DFT results

| crystal | symmetry | functional | result |
|---|---|---|---|
| CsCdP | P-6m2, #187 | PET-OMat-S (machine-learned potential) | frequency of the lowest Γ-point optical mode (negative values denote imaginary frequencies) 56.04 cm^-1 |
| KTlTeSe4 | Cm, #8 | PBEsol | heat of formation -0.39 eV per atom |